## Si–O bond scission by water in the low-k SiOCH cluster model Si(CH3)2(OH)–OH under aqueous conditions, 3 additional explicit water molecules, pure water, associative mechanism
DLPNO-CCSD(T)/CBS//B3LYP-D4 plus ωB97M-V/SMD solvation results
remark: this method missed its lab check; in ωB97M-V/SMD it lies below a neighboring minimum, so is no barrier from that side
relative Gibbs energy of TS2 (hydrogen transfer, 25 °C, separated reactants as zero): 129.7 kJ mol⁻¹
Gibbs free energy change at 25 °C from the isolated reactants to the third transition state (transfer of hydrogen): 133.6 kJ mol⁻¹

## the aqueous cleavage of the Y-O bond of YCl2(H2O)-OY(OH)2(H2O) (a cluster model of Y2O3) by H3PO4, 3 further explicit waters, etchant at 1 mol/L, a path on which the metal first binds the new group
ωB97M-V/SMD//B3LYP-D4 results
remark: this method missed its lab check; includes the metal's uptake of water; the metal may hold too few waters; forms with a further bridge, which can be much lower, were left out
free energy of the second transition state (formation of the Y–O bond) relative to the isolated reactants at 25 °C: -176.2 kJ mol⁻¹
G(INT2) − G(separated reactants) at 25 °C (bond intact, new non-aqua ligand on the metal): -197.2 kJ mol⁻¹
Gibbs free energy change at 25 °C from the isolated reactants to the third transition state (transfer of hydrogen): -150.2 kJ mol⁻¹

## the aqueous cleavage of the Si-Ge bond of Si(GeH3)(OH)2-GeH3 (a cluster model of SiGe) by HF with HCl, 3 further explicit waters, etchant at 1 mol/L, its parts already together, associative path
r2SCAN-D4/SMD//B3LYP-D4 results
remark: this method missed its lab check; in ωB97M-V/SMD it lies below a neighboring minimum, so is no barrier from that side
Gibbs free energy of TS2 (2 H transfers) relative to the separated reactants at 25 °C: 51.4 kJ mol⁻¹
Gibbs free energy change at 25 °C from the separated reactants to transition state 4 (in which 2 H transfers occur): 42.7 kJ mol⁻¹

## the aqueous cleavage of the Sn-O bond of SnF3-OSi(OH)3 (a cluster model of a silicate of Sn) by H3PO4, 3 further explicit waters, etchant at 1 mol/L, a path on which the metal first binds the new group
r2SCAN-D4/SMD//B3LYP-D4 results
remark: this method missed its lab check; in ωB97M-V/SMD it lies below a neighboring minimum, so is no barrier from that side; includes the metal's uptake of water; the metal may hold too few waters; forms with a further bridge, which can be much lower, were left out
relative Gibbs energy of TS2 (hydrogen transfer, 25 °C, separated reactants as zero): -134.5 kJ mol⁻¹

## reaction of the F⁻ anion with Si(GeH3)(SiH3)(OH)–GeH3 (model compound for SiGe) that cleaves the Si–Ge linkage in water, associative attack at 1 molar etchant, with 3 more water molecules included explicitly
ωB97M-V/SMD//B3LYP-D4 results
remark: this method missed its lab check; no saddle was found, so a constrained structure stands in for it
ΔG of TS2 vs. separated reactants (Si–Ge cleavage, 25 °C): 38.7 kJ mol⁻¹

## the aqueous cleavage of the Si-O bond of Si(OH)2F-OSiH3 (a cluster model of SiO2) by water, 2 further explicit waters, in pure water, associative path
LC-ωPBE-D3(BJ)/SMD//B3LYP-D4 results
remark: this method missed its lab check; in ωB97M-V/SMD it lies below a neighboring minimum, so is no barrier from that side
relative Gibbs energy of TS2 (hydrogen transfer, 25 °C, separated reactants as zero): 56.5 kJ mol⁻¹
Gibbs free energy change at 25 °C from the isolated reactants to the third transition state (transfer of hydrogen): 55.2 kJ mol⁻¹

## breaking of the Sn-O bond in a cluster model of SnO2, Sn(OH)3-OSn(OH)3, on reaction with H2PO4⁻ in the aqueous phase, 3 additional explicit waters, etchant concentration 1 mol/L, via initial coordination of the entering group to the metal
LC-ωPBE-D3(BJ)/SMD//B3LYP-D4 results
remark: this method missed its lab check; no saddle was found, so a constrained structure stands in for it; includes the metal's uptake of water; the metal may hold too few waters; forms with a further bridge, which can be much lower, were left out
ΔG of TS2 vs. separated reactants (Sn–O cleavage, 25 °C): -84.5 kJ mol⁻¹

## aqueous cleavage of the Si-Sb bond of SiH2(OH)-SbH2 (a cluster model of antimony-doped silicon) by acid hydrolysis with H3O⁺, associative attack at 1 molar etchant, with 3 more water molecules included explicitly
r2SCAN-D4/SMD//B3LYP-D4 results
remark: this method missed its lab check; no saddle was found, so a constrained structure stands in for it; probably too high, as the hydronium must stay beside the bond
free energy of the second transition state (formation of the Si–O bond) relative to the isolated reactants at 25 °C: 107.5 kJ mol⁻¹

## aqueous cleavage of the Si-Si bond of SiH2(NH2)-SiH3 (a cluster model of silicon-rich nitride) by HF, associative attack at 1 molar etchant, with 3 more water molecules included explicitly
ωB97M-V/C-PCM//B3LYP-D4 results
remark: this method missed its lab check; in ωB97M-V/SMD it lies below a neighboring minimum, so is no barrier from that side; a structure keeps a stray imaginary mode
free energy of the second transition state (formation of the Si–O bond) relative to the isolated reactants at 25 °C: 3.4 kJ mol⁻¹

## Mo-N scission by H3PO4 at an oxidized Mo nitride surface (aqueous, cluster model MoO2(OH)-NHMoO2OH), 3 additional explicit waters, etchant concentration 1 mol/L, via initial coordination of the entering group to the metal
LC-ωPBE-D3(BJ)/SMD//B3LYP-D4 results
remark: this method missed its lab check; in ωB97M-V/SMD it lies below a neighboring minimum, so is no barrier from that side; includes the metal's uptake of water; the metal may hold too few waters; forms with a further bridge, which can be much lower, were left out
relative Gibbs energy of TS2 (hydrogen transfer, 25 °C, separated reactants as zero): -27.6 kJ mol⁻¹

## HF attack on the Si-O bond of the cluster Si(OH)3-OC2H5 representing deposited SiO2, aqueous phase, associative attack at 1 molar etchant, with 3 more water molecules included explicitly
PBE0-D3(BJ)/SMD//B3LYP-D4 results
remark: this method missed its lab check; in ωB97M-V/SMD it lies below a neighboring minimum, so is no barrier from that side
Gibbs free energy of TS2 (2 H transfers) relative to the separated reactants at 25 °C: 45.4 kJ mol⁻¹

## H3O⁺-mediated Al–P bond hydrolysis in Al(OH)2(H2O)–PH2 (AlP cluster model) in aqueous solution, 3 extra explicit H2O, [etchant] = 1 M, hydrolysis pathway
PBE0-D3(BJ)/SMD//B3LYP-D4 results
remark: this method missed its lab check; in ωB97M-V/SMD it lies below a neighboring minimum, so is no barrier from that side; includes the metal's uptake of water; the metal may hold too few waters
ΔG of TS2 vs. separated reactants (Al–P cleavage, 25 °C): -60.0 kJ mol⁻¹

## the aqueous cleavage of the Si-O bond of SiF3-OSiH3 (a cluster model of SiO2) by acid hydrolysis with H3O⁺, 6 further explicit waters, etchant at 1 mol/L, associative path
PBE0-D3(BJ)/SMD//B3LYP-D4 results
remark: this method missed its lab check; in ωB97M-V/SMD it lies below a neighboring minimum, so is no barrier from that side; probably too high, as the hydronium must stay beside the bond
relative Gibbs energy of TS2 (hydrogen transfer, 25 °C, separated reactants as zero): 25.0 kJ mol⁻¹

## Sn-O bond breaking by HF(aq) in SnO modeled as a Sn(OH)-OSnOH cluster, 3 additional explicit waters, etchant concentration 1 mol/L, via initial coordination of the entering group to the metal
LC-ωPBE-D3(BJ)/SMD//B3LYP-D4 results
remark: this method missed its lab check; no saddle was found, so a constrained structure stands in for it; includes the metal's uptake of water; the metal may hold too few waters; forms with a further bridge, which can be much lower, were left out
ΔG of TS2 vs. separated reactants (Sn–O cleavage, 25 °C): -85.7 kJ mol⁻¹

## the aqueous cleavage of the Si-Ge bond of SiH2(GeH3)-GeH3 (a cluster model of SiGe) by F⁻, 4 further explicit waters, etchant at 1 mol/L, associative path
ωB97M-V/SMD//B3LYP-D4 results
remark: this method missed its lab check; no saddle was found, so a constrained structure stands in for it
ΔG of TS2 vs. separated reactants (Si–Ge cleavage, 25 °C): 65.0 kJ mol⁻¹
TS3 free energy referenced to the free reactants (Si-O bond making, 25 °C): 66.4 kJ mol⁻¹

## breaking of the germanium-germanium bond in Ge(GeH3)(OH)F-GeH3 (a molecular model of germanium) by the HF2⁻ ion in water, associative attack at 1 molar etchant, with 3 more water molecules included explicitly
PBE0-D3(BJ)/SMD//B3LYP-D4 results
remark: this method missed its lab check; no saddle was found, so a constrained structure stands in for it
free energy of the second transition state (Ge–Ge bond breaking) with respect to the isolated reactants at 25 °C: 125.6 kJ mol⁻¹

## the aqueous cleavage of the Zr-O bond of ZrF3-OZr(OH)3 (a cluster model of ZrO2) by HF2⁻, 3 further explicit waters, etchant at 1 mol/L, a path on which the metal first binds the new group
ωB97M-V/SMD//B3LYP-D4 results
remark: this method missed its lab check; includes the metal's uptake of water; the metal may hold too few waters; forms with a further bridge, which can be much lower, were left out
G(TS2) − G(separated reactants), Zr–F forming, Zr–O breaking, 25 °C: -107.9 kJ mol⁻¹

## HF-induced splitting of Hf(OH)3-OHf(OH)3 (HfO2 model cluster) at its Hf–O bond with H3O⁺ as co-reactant under aqueous conditions, 3 extra explicit H2O, [preassociated etchant] = 1 M, via initial coordination of the entering group to the metal
ωB97M-V/SMD//B3LYP-D4 results
remark: this method missed its lab check; includes the metal's uptake of water; the metal may hold too few waters; forms with a further bridge, which can be much lower, were left out
ΔG of TS2 vs. separated reactants (Hf–O cleavage, 25 °C): -154.5 kJ mol⁻¹

## HO2⁻-induced Sn–O scission in Sn(OH)3-OSn(OH)3 (a cluster mimicking SnO2) in aqueous medium via a pathway that preserves the reagent's O–O bond, 3 additional explicit waters, etchant concentration 1 mol/L, via initial coordination of the entering group to the metal
PBE0-D3(BJ)/SMD//B3LYP-D4 results
remark: this method missed its lab check; in ωB97M-V/SMD it lies below a neighboring minimum, so is no barrier from that side; includes the metal's uptake of water; the metal may hold too few waters; forms with a further bridge, which can be much lower, were left out
relative Gibbs energy of TS2 (hydrogen transfer, 25 °C, separated reactants as zero): -130.6 kJ mol⁻¹

## reaction of the F⁻ anion with SiH2(OH)–Ge(SiH3)3 (model compound for SiGe) that cleaves the Si–Ge linkage in water, associative attack at 1 molar etchant, with 3 more water molecules included explicitly
r2SCAN-D4/SMD//B3LYP-D4 results
remark: this method missed its lab check; no saddle was found, so a constrained structure stands in for it; in ωB97M-V/SMD it lies below a neighboring minimum, so is no barrier from that side
ΔG of TS2 vs. separated reactants (Si–Ge cleavage, 25 °C): 12.7 kJ mol⁻¹

## Si–O bond cleavage in the low-k organosilicate cluster model Si(CH3)(OH)2–OSi(OH)3 by two HF molecules in aqueous solution, associative route in 1 M pre-associated etchant with 3 extra explicit solvent waters
ωB97M-V/SMD//B3LYP-D4 results
remark: this method missed its lab check; in ωB97M-V/SMD it lies below a neighboring minimum, so is no barrier from that side
ΔG(separated reactants → TS2) for Si–O bond cleavage with 2 transfers of H at 25 °C: 51.6 kJ mol⁻¹

## aqueous cleavage of the Si-O bond of Si-OH at a corner of the cube Si8O12, whose other corners bear H (a cluster model of SiO2) by water, 3 additional explicit water molecules, pure water, associative mechanism
PBE0-D3(BJ)/SMD//B3LYP-D4 results
remark: this method missed its lab check; in ωB97M-V/SMD it lies below a neighboring minimum, so is no barrier from that side
Gibbs free energy of TS2 (2 H transfers) relative to the separated reactants at 25 °C: 85.5 kJ mol⁻¹
free energy of the third transition state (2 hydrogen transfers) relative to the isolated reactants at 25 °C: 83.4 kJ mol⁻¹

## aqueous cleavage of the Si-O bond of SiH2(SiH3)-OH (a cluster model of silicon) by F⁻, associative attack at 1 molar etchant, with 3 more water molecules included explicitly
ωB97M-V/C-PCM//B3LYP-D4 results
remark: this method missed its lab check; no saddle was found, so a constrained structure stands in for it; in ωB97M-V/SMD it lies below a neighboring minimum, so is no barrier from that side
G_rel of transition state 2 (H transfer and Si–O bond rupture, 25 °C, zero at the isolated reactants): 84.1 kJ mol⁻¹

## the aqueous cleavage of the Si-O bond of Si(CH3)2-O in the ring Si(CH3)2O(SiH2O) (a cluster model of a low-k organosilicate) by HF2⁻, 3 further explicit waters, etchant at 1 mol/L, associative path
LC-ωPBE-D3(BJ)/SMD//B3LYP-D4 results
remark: this method missed its lab check; no saddle was found, so a constrained structure stands in for it
ΔG of TS2 vs. separated reactants (Si–O cleavage, 25 °C): 18.0 kJ mol⁻¹